First-principles data

Calculations on the reaction O-GaMe2* + tBuOH → O-GaMe(OtBu)* + CH4 (co-reactant's ligand exchange; following O-H* + GaMe3 → O-GaMe2* + CH4; the grafted Ga is bonded to one O and one OH of the surface) on hydroxylated α-cristobalite SiO2(101) (single silanols, 4.9 OH/nm²) (computational cell spanning 1.63 nm^2) with transition-state theory on RPBE//r2SCAN+rVV10 (remark: r2SCAN+rVV10 missed its lab check on barriers) yield a log10 of the rate constant (s⁻¹) for reaction from the adsorbed state at 100 °C of -1.5, a log10 of the rate constant (s⁻¹) for reaction from the adsorbed state at 200 °C of 1.5, a log10 of the rate constant (s⁻¹) for reaction from the adsorbed state at 300 °C of 3.4 and a log10 of the rate constant (s⁻¹) for reaction from the adsorbed state at 400 °C of 4.8.